First-principles data

## tetragonal BZrN₂Cl (#119), O atom occupying a N lattice site, 1 in every 10 substituted
DFT (r2SCAN) results
total magnetic moment per cell: 1 Bohr magnetons
largest on-site spin moment: 0.277 Bohr magnetons

## hexagonal calcium yttrium nickel arsenide (CaYNi₂As₂) (#194), Mn atom occupying a Ni lattice site, 1 in every 12 substituted
hybrid DFT (HSE06) results
electronic density of states near the Fermi level (within about 0.4 eV): 0.227 states/eV per atom
spin polarization near the Fermi level: 7.57 %
total magnetic moment per cell: 4.785 Bohr magnetons
largest on-site spin moment: 4.132 Bohr magnetons

## orthorhombic zirconium titanium iron arsenide (ZrTi₃Fe₂As₃) (#38)
PBEsol+DMFT results
max. long-lived d moment (PM state): 1.235 Bohr magnetons
instantaneous d-shell moment (maximum over sites): 2.037 Bohr magnetons
quasiparticle mass enhancement: 2.696

## K2TlInO4 (P2/m), Zn substituting for In, 1 in 4
hybrid DFT (HSE06) results
calculated largest eigenvalue gap in the neighborhood of the Fermi level: 1.885 eV
calculated E_LUMO − E_HOMO: 0.477 eV
total magnetic moment per cell: 1 Bohr magnetons
largest on-site spin moment: 0.259 Bohr magnetons

## tetragonal intermetallic Ni₃AgAl₄ (#123), neutral antisite Ni on the Ag sublattice, 32 atoms/cell
DFT (r2SCAN) results
electronic density of states near the Fermi level (within about 0.4 eV): 0.379 states/eV per atom

## Hf3Ru2Ir (P4/mmm)
DFT-PBEsol results
formation enthalpy: -0.79 eV atom⁻¹

## SrIn2SnO6 (R3), neutral In-on-Sn antisite, 40-atom cell, from the pure elements
hybrid DFT (HSE06) results
remark: doubtful: it includes the strain energy of another functional's geometry
formation energy: 2.83 eV

## trigonal intermetallic MgPd₃Cu₂(101̄0) slab (#164), 3.7 Å thin film
DFT (r2SCAN) results
mean nearest-neighbor separation: 2.499 Å
film thickness t from the outermost nuclear positions: 2.350 Å
minimum interatomic distance: 2.458 Å

## orthorhombic strontium bismuth arsenide (Sr₅BiAs₂) (#69), Ge atom occupying an As lattice site, 1 in every 8 substituted
DFT (r2SCAN) results
lattice parameter along the a axis: 12.16 Å
b lattice parameter: 12.22 Å
cell parameter along the c axis: 14.88 Å
average nearest-neighbor distance at the 8-coordinate dopant site: 3.215 Å
ΔV_atom/V_atom: 0.260 %

## orthorhombic lithium iron bromide (Li₂FeBr₄) (#65)
hybrid DFT (HSE06) results
lattice parameter along the a axis: 7.784 Å
b lattice parameter: 11.07 Å
cell parameter along the c axis: 3.831 Å

## trigonal hafnium palladium phosphide (HfPd₂P₂) (#164)
optB88-vdW results
remark: doubtful: it includes the strain energy of another functional's geometry
formation enthalpy: -0.72 eV atom⁻¹

## trigonal tin platinum selenide (Sn₄PtSe₁₀) (#164), neutral Sn-site vacancy (site 2 of 2), pure-element reservoirs, 45-atom supercell
rVV10 results
formation energy: 3.61 eV

## orthorhombic intermetallic AgCu₂Al (#59)
DFT-PBEsol results
mean atomic volume: 13.4 A^3/atom

## tetragonal intermetallic Ta₃IrRh₂(101) slab (#123), 8.3 Å thin film
hybrid DFT (HSE06) results
workfunction: 4.32 eV

## trigonal Ge₃Si₂C (#156), neutral antisite C on the Ge sublattice (next to 3 Ge and 1 Si), 24 atoms/cell
mTASK results
electronic density of states near the Fermi level (within about 0.4 eV): 0.078 states/eV per atom

## monoclinic intermetallic Rh₃Co₂Al₅ (#10)
DFT (r2SCAN) results
mean atomic volume: 12.5 A^3/atom

## orthorhombic intermetallic Ta₄PdIr₁₁ (#40), dopants on mutually distant sites
DFT (r2SCAN) results
remark: doubtful
pair association energy (negative favors association): 0.025 eV

## blue gold (AuIn₂)
PBEsol+U+SOC results
remark: doubtful
electronic density of states near the Fermi level (within about 0.4 eV): 0.309 states/eV per atom

## monoclinic Ge₃Si₈C (#8)
DFT (r2SCAN) results
electronic density of states near the Fermi level (within about 0.4 eV): 0.056 states/eV per atom

## rhombohedral intermetallic Mg₄Au₃Cu (#166)
DFT (r2SCAN) results
lattice parameter along the a axis: 4.571 Å
cell parameter along the c axis: 22.50 Å

## ZrNi2Si2 (I4/mmm), W substituting for Zr, 1 in 5
DFT (r2SCAN) results
lattice parameter along the a axis: 3.683 Å
cell parameter along the c axis: 9.778 Å
average nearest-neighbor distance at the 16-coordinate dopant site: 2.940 Å
ΔV_atom/V_atom: -2.186 %

## orthorhombic titanium tantalum silicide (Ti₂TaSi₆) (#21), (001) surface plane, 6.5 Å thin film
HSE03 results
calculated energy band gap: 0.00 eV

## rhombohedral ruthenium thallium fluoride (RuTlF₆) (#166), (112̄0) surface plane, 7.7 Å thin film
DFT (LDA) results
largest on-site spin moment: 1.921 Bohr magnetons

## tetragonal intermetallic Mn₄Co₃Ni (#123)
DFT-PBEsol results
K0: 204 GPa